DFT results

[r²SCAN+rVV10] α-cristobalite SiO2(101) slab bearing 4.9 single silanols (≡Si-OH) per square nanometer of surface, band of the symmetric C-H stretch of CH2 bonded to two C (mixed with the C-H stretch of CH2 bonded to two C; one mode per cell) at the reacting site after the step O-H* + Ir(MeCp)(chd) → O-Ir(chd)* + MeCpH (chd = 1,3-cyclohexadiene), A_cell = 1.6 nm² (remark: the product may have lower forms): avg. bond length (stretching bonds) = 1.097 angstrom, bond-parallel Cartesian force constant k_∥ between the two bonded atoms = 28.6 eV/Å², share of the assigned vibration in the band = 63 %